Calculated properties

B4N3P (Pm) | TASK | conduction-band effective mass: 0.41 m_e
hexagonal GeSb4Te7 (P-3m1) | r2SCAN+rVV10 (remark: without LO-TO splitting) | maximum zone-center phonon frequency (no LO-TO splitting): 175 cm⁻¹
Y3Si2 (P4/mbm) | PET-OMat-S (machine-learned potential) (remark: without LO-TO splitting) | maximum zone-center phonon frequency (no LO-TO splitting): 316 cm⁻¹
CaAlF6 (Fm-3m), under uniaxial strain of -0.75% in the [111] direction | HSE06 (remark: doubtful: the cells may be in different spin or electronic states, so their differences needn't come from the stated change) | lowest ω_opt(Γ) (< 0 if imaginary): 41.74 cm⁻¹
SrPdSn2Si (I4mm) | r2SCAN+rVV10 | E_f: -0.58 eV/atom
Heusler TiRu2Al (Fm-3m) | HSEsol+SOC | density of electronic states g(E) within roughly 0.2 eV on either side of the Fermi level: 0.683 states/eV per atom | average electron speed at the Fermi level: 4.014 10⁵ m/s
CdZn3Te4 (P-4m2) | HSE12+SOC | V/N: 30.4 Å³/atom
Sn3SbO4F3 (R3) | HSE06 | calculated lowest direct bandgap: 4.034 eV | hole eff. mass (directional harmonic avg.): 3.360 m_e